Simulation summary

baddeleyite-type hafnia, tin–carbon complex (Sn(Hf)–C(O)), O sublattice position coordinated by 3 Hf atoms, mean separation 2.08 Å, total spin magnetization 2 μB (charge state 0), 1 μB (charge state -1), metastable state of the -1 defect by r2SCAN + one-dimensional multiphonon theory with HSE06 coupling (remark: one charge is never the lowest (negative U); the spin is unsure; the host also self-traps holes; other routes probably dominate; such values missed their lab check badly, and real capture can be far faster) -> direct MPE hole capture cross section at 300 K (initial charge -1) 3.3e-20 cm²
zinc-blende GaAs [F-43m], interstitial Rh, net spin 2 μB at charge +1 and 1 μB at charge 0 by DD-r2SCAN + one-dimensional multiphonon theory with HSE06 coupling (remark: from an extrapolated curve; other routes probably dominate; such values missed their lab check badly, and real capture can be far faster) -> direct MPE hole capture cross section at 300 K (initial charge 0) 1.2e-19 cm²
silicon (Si), tin–nitrogen complex (Sn(Si)–N(Si)), total magnetization (μB): 1 for q = 0, 0 for q = -1 by HISS + one-dimensional multiphonon theory with HSE06 coupling (remark: from an extrapolated curve; other routes probably dominate; such values missed their lab check badly, and real capture can be far faster) -> direct MPE hole capture cross section at 300 K (initial charge -1) 1.1e-22 cm²
zinc blende silicon carbide, chromium at the silicon position, total magnetization (μB): 1 for q = +1, 2 for q = 0 by HSE06 + one-dimensional multiphonon theory (remark: other routes probably dominate; such values missed their lab check badly, and real capture can be far faster) -> direct MPE hole capture cross section at 300 K (initial charge 0) 2.3e-22 cm², direct MPE hole capture cross section at 150 K (initial charge 0) 3.3e-22 cm², direct MPE hole capture cross section at 450 K (initial charge 0) 1.8e-22 cm², hole capture coefficient C_p at 300 K by direct multiphonon capture, initial charge state 0 2e-15 cm³/s, activation energy of the hole capture cross section near 300 K for charge state 0 -0.01 eV
monoclinic zirconium dioxide [P21/c, monoclinic], interstitial zirconium, total magnetization (μB): 0 for q = +4, 1 for q = +3 by DD-r2SCAN + one-dimensional multiphonon theory with HSE06 coupling (remark: an unsure charge correction; from an extrapolated curve; other routes probably dominate; such values missed their lab check badly, and real capture can be far faster) -> electron capture cross-section σ_n at 300 K via direct multiphonon emission, defect charge q = +4 before capture 1.8e-22 cm²
IGZO (InGaZnO4) [P2/m, monoclinic], oxygen–aluminum complex (O(i)–Al(Zn)), ordered cations, spin moment of 1 μB in the 0 charge state and 0 μB in the -1 charge state by HISS + one-dimensional multiphonon theory with HSE06 coupling (remark: one charge is never the lowest (negative U); depends on where the coupling is taken; such values missed their lab check badly, and real capture can be far faster) -> electron capture cross-section σ_n at 300 K via direct multiphonon emission, defect charge q = 0 before capture 3.3e-16 cm²
α-aluminum oxide [R-3c, rhombohedral], vacancy–germanium complex (V(O)–Ge(Al)), total magnetization (μB): 1 for q = +2, 0 for q = +1 by HSE06 + one-dimensional multiphonon theory (remark: one charge is never the lowest (negative U); depends on where the coupling is taken; such values missed their lab check badly, and real capture can be far faster) -> direct MPE hole capture cross section at 300 K (initial charge +1) 9.3e-19 cm², direct MPE hole capture cross section at 150 K (initial charge +1) 1.1e-19 cm², direct MPE hole capture cross section at 450 K (initial charge +1) 2.5e-18 cm², hole capture coefficient C_p at 300 K by direct multiphonon capture, initial charge state +1 7.4e-12 cm³/s, activation energy of the hole capture cross section near 300 K for charge state +1 0.07 eV
wurtzite GaN [P63mc], Ca on Ga's site next to Cd on Ga's site, net spin 1 μB at charge +1 and 0 μB at charge 0 by DD-r2SCAN + one-dimensional multiphonon theory with HSE06 coupling (remark: the spin is unsure; may be a broken-symmetry spin state; from an extrapolated curve; near or past the s-wave limit, so it only shows fast capture; such values missed their lab check badly, and real capture can be far faster) -> direct MPE hole capture cross section at 300 K (initial charge 0) 7.5e-14 cm²